1. α-cristobalite SiO2(101) with a single-silanol density of 4.9 nm⁻², band of the C-C stretch of CH3 bonded to C (mixed with the N-C stretch of CH2 bonded to C and N; the lower in wavenumber of 2 such; one mode per cell) at the reacting site after the step O-H* + Hf(NEtMe)4 → O-Hf(NEtMe)3* + HNEtMe, 1.6 nm² per periodic cell: rev-vdW-DF2 (remark: such values missed their lab check in r2SCAN+rVV10; the product may have lower forms) harmonic wavenumber 864 cm^-1